Calculated properties

crystal	case	theory	remark	Hf 4f7/2 BE (vs. E_vac of the adsorbate-free surface, one-point calibration to experiment) [eV]
aminated (001) surface of monoclinic HfO2 with 3.8 bridging NH2 and 3.8 bridging OH groups per nm²	surface Hf atom (bonded to 5 O and N, and to Br of the adsorbate; 1.2 Å below the adsorbate-free surface's top heavy atom) beside reacted HBr (split into Br (on Hf) and H (on O)), 0.95 nm⁻² coverage	r2SCAN ΔSCF on r2SCAN+rVV10 geometries	its lab check passed, but had no case like this; the surface is metastable, as it has a lower form; its calibration, in a metal, may not carry over; other products may be lower; less sure for a transition metal in a compound	20.60